Ni at the Σ7 (321) symmetric tilt boundary with a [-111] tilt axis in fcc rhodium, substitutional at Rh site, 1.23 solute atoms/nm²
functional: DFT-LDA
remark: the functionals differ on the solute's moment
magnetic moment of the Ni solute: 0.00 μB